Computed values

Calculations on the (010) face of orthorhombic Ba3Al2Si2 (Immm) (7.7 Å thick film) with DFT (r2SCAN) (remark: doubtful: it includes the strain energy of another functional's geometry) yield a surface energy σ of 0.83 J/m2.
With DFT (PBE), we obtain for neutral V_{As} (next to 3 Ga and 1 In) in rhombohedral In2Ga2As3Sb (R3m) (32 atoms per supercell) (remark: doubtful) a mean density of states in a window of roughly ±0.4 eV centred on E_F of 0.133 states/eV per atom.